Simulation summary

Sn<sub>8</sub>AuPd (100) [#21], thickness t = 9.9 Å / LDA / calculated band gap 0.0 eV
Al<sub>4</sub>ZrBaGe<sub>4</sub> [#10] / PBE (remark: doubtful: the k-mesh, or the interpolation on it, may be too coarse) / density of states within about 0.4 eV of the Fermi level 0.384 states/eV per atom
ZrHf<sub>3</sub>SeS<sub>3</sub>Te<sub>4</sub> [#8] / PBE+D3(BJ) / density of states within about 0.4 eV of the Fermi level 0.209 states/eV per atom / energy of mixing from Hf3ZrSe4Te4 and Hf3ZrS4Te4 in the Cm structure -0.902 meV/atom
NbTi<sub>2</sub>TaO<sub>8</sub> [#47] / r2SCAN / formation energy -3.1 eV per atom